CuCdGaS3 (P-4) by r²SCAN+rVV10 → density 4.64 g/cm3, E_compound − E_competing phases 24 meV per atom, atomisation energy per atom 3.67 eV/atom
La2Cu2Al (No. 127) by r²SCAN+rVV10 → density 6.27 g/cm3, E_compound − E_competing phases 46 meV per atom, atomisation energy per atom 4.34 eV/atom, total density of states (TDOS) at EF 0.67 per eV per atom
Hg7Cd8TaSe8S8 (No. 1) by r²SCAN+rVV10 → density 6.46 g/cm3, E_compound − E_competing phases 141 meV per atom, atomisation energy per atom 2.65 eV/atom, total density of states (TDOS) at EF 0.07 per eV per atom
B2 magnesium monoxide by r²SCAN+rVV10 → density 3.75 g/cm3, E_compound − E_competing phases 813 meV per atom, atomisation energy per atom 4.56 eV/atom; vs experiment: MgO (Fm-3m): cohesive energy 239 kcal/mol, or 5.18 eV per atom (six-coordinate structure); MgO (periclase, Fm-3m): density 3.6 g/cm³ (298 K)
Sc6MoO12 (R-3) by r²SCAN → density 4.31 g/cm3, E_compound − E_competing phases 9 meV per atom, atomisation energy per atom 6.86 eV/atom
KAg6Se4 (No. 139) by r²SCAN → density 6.48 g/cm3, E_compound − E_competing phases 26 meV per atom, atomisation energy per atom 2.87 eV/atom, total density of states (TDOS) at EF 0.36 per eV per atom
antiperovskite Sr3SbN (Pm-3m) by r²SCAN → density 4.75 g/cm3, E_compound − E_competing phases -99 meV per atom, atomisation energy per atom 3.68 eV/atom
AgHg2InS4 (No. 8) by r²SCAN+rVV10 → density 6.27 g/cm3, E_compound − E_competing phases 42 meV per atom, atomisation energy per atom 2.81 eV/atom, total density of states (TDOS) at EF 0.00 per eV per atom
Zr3GeTe3 (No. 214) by r²SCAN+rVV10 → density 6.74 g/cm3, E_compound − E_competing phases -17 meV per atom, atomisation energy per atom 5.27 eV/atom, total density of states (TDOS) at EF 0.39 per eV per atom
Nb4SiC2 (No. 63) by r²SCAN → density 7.37 g/cm3, E_compound − E_competing phases 53 meV per atom, atomisation energy per atom 7.18 eV/atom, total density of states (TDOS) at EF 0.36 per eV per atom
BiAl53N54 (No. 146) by r²SCAN → density 3.49 g/cm3, E_compound − E_competing phases 41 meV per atom, atomisation energy per atom 5.74 eV/atom
As2Te2Se (No. 12) by r²SCAN+D4 → density 5.73 g/cm3, E_compound − E_competing phases -4 meV per atom